With DFT-PBEsol, we obtain for a (001)-oriented surface of Co$_6$ScTi$_5$ (space group Immm, No. 71) (12.6 Å thick film) a magnetization M of 0.00 μB per atom.
With DFT-PBEsol, we obtain for a (010)-oriented surface of GaO$_4$Ta (space group Pbcn, No. 60) (5.8 Å thick film) a surface energy γ of 0.64 J m⁻².
Calculations on Au$_4$CaPd$_2$ (space group I4/mmm, No. 139) with MACE-MPA-0 (machine-learned potential) yield an isotropic shear modulus μ (Hill approximation) of 28.61 GPa, a Young's modulus E in the Hill approximation of 78.52 GPa, a single-crystal elastic constant C11 of 132.1 GPa, a single-crystal elastic constant C12 of 102.8 GPa, a single-crystal elastic constant C13 of 68.36 GPa and a single-crystal elastic constant C33 of 177.1 GPa.
With r2SCAN+rVV10, we obtain for a neutral Ni-site vacancy (v$_\text{Ni}$) (next to 12 Ni) in Ni$_7$V (space group Fm-3m, No. 225) (supercell size: 32 atoms) (remark: doubtful) a density of states within about 0.4 eV of the Fermi energy of 0.937 states/eV per atom, a near-E$_F$ spin polarization of -64.86 %, a total magnetic moment per cell of 9.348 μB and a largest atomic spin magnetic moment of 1.041 μB.
Calculations on the (010) surface of Tl2Cu2ZrS4 (space group C2/m) (7.4 Å film) with r2SCAN+SOC (remark: doubtful: it includes the strain energy of another functional's geometry) yield a surface energy γ of 0.45 J m⁻².
Calculations on a B substitutional on Si (BSi) in Cu$_2$MnSe$_4$Si (space group I-42m, No. 121) (1 of 4 replaced) with DFT (r2SCAN) yield a unit-cell parameter a of 5.589 Å, a cell length c of 10.80 Å, a mean distance between the dopant and its 4 nearest neighbours of 2.092 Å and a relative change in mean atomic volume of -2.565 %.
Calculations on AgIr$_4$Rh$_2$ (space group Amm2, No. 38) with DFT (r2SCAN) yield a ρ of 17.75 g/cm³, a mean distance to the closest neighbouring atom of 2.676 Å, a unit-cell parameter a of 3.860 Å, a b lattice parameter of 3.855 Å, a cell length c of 27.22 Å and an average distance from Rh to its 12 nearest neighbors of 2.752 Å.
With r2SCAN+rVV10, we obtain for In substituting for Sb (next to 3 Cr and 3 Fe) in CrFe3Sb4 (space group P-3m1) (1 in 16) (remark: doubtful: the run may have ended in a false, metastable or unconverged electronic or spin state) a density of states within about 0.4 eV of the Fermi energy of 0.671 states/eV per atom, a near-E$_F$ spin polarization of -28.47 %, a total magnetic moment per cell of 41.53 μB and a largest atomic spin magnetic moment of 3.346 μB.